## rhombohedral Cd₂SSe (R3m), ordering with R3m symmetry, 50% of pairs unlike
PBE results
energy relative to the R3m ordering with 25% unlike pairs: 0.278 meV per atom

## CuPt-ordered Ga₂PAs, ordering with R3m symmetry, 50% of pairs unlike
PBE results
energy relative to the R3m ordering with 25% unlike pairs: 0.123 meV per atom